PBE+D4 run on InZnLu6C2 in P4/mmm, no. 123, +2.25% shear, axes [001] and [110] finished: D(E) averaged from about 0.2 eV below to about 0.2 eV above EF = 0.679 states/eV per atom
GGA-PBE run on Mg2CrIr5B2 in P4/mbm finished: calculated gap between occupied and unoccupied bands at the sampled k-points (may overestimate the band gap, reported as 0 below 0.1 eV) = 0.00 eV